Calculated properties

- F interstitial at the asymmetric Σ75 (3 4̄ 0)/(2 1̄1 10) grain boundary in fcc Cu (misorientation 52.2°), MLIP stability rank 57/62 (rank 1 most stable), solute coverage 1.04 atoms/nm²: PBEsol (remark: not checked against measurements; it moved off that site as it relaxed) impurity segregation energy from the most stable site in the copper bulk (negative if the impurity is bound) -1.03 eV